First-principles data

At the RPBE//PBE0-D3(BJ) level, the gas-phase reaction WBr4 → WBr3 + Br (remark: not checked against measurements) shows a reaction enthalpy at 298 K of 293.8 kJ/mol. At the harmonic transition-state theory on rev-vdW-DF2 level, H₂O* + Cl* -> HCl* + OH* on Al/Ni-terminated NiAl (110) (remark: this method missed its lab check on barriers) shows a log10 of the backward rate constant in s⁻¹ (300 °C, per site at unit coverages) of 11.2. At the RPBE//rev-vdW-DF2 level, CHCCC adsorbed on Al-terminated Al3Ta(110) (remark: the same calculation in rev-vdW-DF2 missed its lab check) shows a formation energy (against CH4(g) and H2(g)) of 7.88 eV. According to transition-state theory on r²SCAN+rVV10, the reaction [C2H3O2]* + Hf(OiPr)4 → OiPr* + [C2H3O2]Hf(OiPr)3 (Hf(OiPr)4 = tetraisopropoxohafnium) at a full inhibitor layer of acetic acid (bound by AcOH + OH* → C2H3O2* + H2O; 3.4 per nm²), less one molecule per cell, on a-SiO₂ with a surface OH coverage of 4.1 per nm² (supercell area 1.45 nm², p_gas = 10 Pa) (remark: not checked against measurements; an unconfirmed saddle; one patch of a glass that a learned potential made; the slab has a lower form; with estimated vibrations) has a log10 of the prefactor of the reaction from the adsorbed state in s⁻¹ (250 °C) of 12.5 and a log10 of the rate constant of the reaction from the adsorbed state in s⁻¹ (250 °C) of 3.5.